DFT results

r2SCAN predicts that Ba16Pt3Au5 (Cm) has a mean Bader basin volume (Ba) of 46.9 Å³, a mean Bader basin volume (Pt) of 46.1 Å³ and a mean Bader basin volume (Au) of 52.3 Å³.
r2SCAN gives monoclinic La₃Mg (C2/m, no. 12) a mean Bader basin volume (La) of 35.1 Å³ and a mean Bader basin volume (Mg) of 29.6 Å³.
r2SCAN gives orthorhombic SrCu₂SeS (Cmcm, no. 63) a mean Bader basin volume (Sr) of 17.7 Å³, a mean Bader basin volume (Cu) of 14.0 Å³, a mean Bader basin volume (Se) of 25.5 Å³ and a mean Bader basin volume (S) of 25.8 Å³.
r2SCAN predicts that monoclinic Zn₄Al₃ (C2/m, no. 12) has a mean Bader basin volume (Zn) of 17.1 Å³ and a mean Bader basin volume (Al) of 14.2 Å³.
r2SCAN gives rhombohedral La₂AuAl₆Ge₄ (R-3m, no. 166) a mean Bader basin volume (La) of 23.5 Å³, a mean Bader basin volume (Au) of 39.5 Å³, a mean Bader basin volume (Al) of 9.0 Å³ and a mean Bader basin volume (Ge) of 34.6 Å³.
r2SCAN gives hexagonal MgNi₆As₄ (P-6m2, no. 187) a mean Bader basin volume (Mg) of 5.9 Å³, a mean Bader basin volume (Ni) of 11.7 Å³ and a mean Bader basin volume (As) of 17.6 Å³.
r2SCAN+U gives K3UGe2O8 (P-3m1) a mean Bader basin volume (K) of 19.2 Å³, a mean Bader basin volume (U) of 15.1 Å³, a mean Bader basin volume (Ge) of 8.4 Å³ and a mean Bader basin volume (O) of 16.9 Å³.
r2SCAN+rVV10 gives orthorhombic RbLa₂Br₇ (Cmmm, no. 65) a mean Bader basin volume (Rb) of 33.2 Å³, a mean Bader basin volume (La) of 21.1 Å³ and a mean Bader basin volume (Br) of 41.1 Å³.